| formula | space group | system | functional | remark | result |
|---|---|---|---|---|---|
| niobium metal (Nb) | Im$\bar{3}$m | hop of a single Ru impurity into an adjacent Nb vacancy, hop length 2.86 Å, hop vector (0.5, 0.5, 0.5) in units of the lattice vectors a, b, c | LAK + a wind-force scattering model | the same calculation in r2SCAN missed its lab check; its sign is often wrong in transition metals | electromigration wind-force coefficient K, Z*$_{wind}$ × ρ, with j parallel to the jump vector (negative = force in the direction of electron flow) 116 μΩ cm |
| Ru | P63/mmc | jump of one solute Rh atom into a neighboring Ru vacancy, 2.64 Å jump with fractional vector 0.33, 0.67, 0.5 | r²SCAN + a wind-force scattering model | this method missed its lab check; its sign is often wrong in transition metals | electromigration wind-force coefficient K, Z*$_{wind}$ × ρ, with j parallel to the jump vector (negative = force in the direction of electron flow) 53 μΩ cm; product of resistivity and wind effective charge number, K, current along the c axis (negative if the atom is pushed with the electrons) 64 μΩ cm; K (Z$_{wind}$ × ρ, electron wind), j ⊥ c, negative in the direction of electron flow 31 μΩ cm |